* AgAuCuSbS4 [#16]: PBEsol softest optical mode frequency at q = 0 (negative if unstable) -52.81 cm⁻¹
* Ba-Sc-Pd-Ga compound BaScPd2Ga2 [#164]: PBEsol softest optical mode frequency at q = 0 (negative if unstable) 55.26 cm⁻¹, ρph(300 K) in the ab plane 33.93 μΩ·cm, phonon-limited electrical resistivity ρc at 300 K 82.81 μΩ·cm, total EPC strength λ 0.528, mean free path of electrons at 300 K 3.702 nm